Simulation summary

Gd5Si3O12N (space group P63/m), (0001) surface | r2SCAN meta-GGA (remark: may be polar) | γ_surf: 1.61 J/m²
YZn12 (space group I4/mmm), (101) surface | r2SCAN meta-GGA | γ_surf: 1.07 J/m²